DFT results

vdW-DF3-opt2 gives the (11-20) surface plane of BaSc2S3 (P-3m1) (3.8 Å slab) (remark: doubtful: it includes the strain energy of another functional's geometry) a surface energy per unit area of 0.83 J m⁻².

PBEsol predicts that SrPtO3 (Cmcm) (remark: without LO-TO splitting) has a highest-frequency Γ mode without LO–TO splitting of 621 cm-1.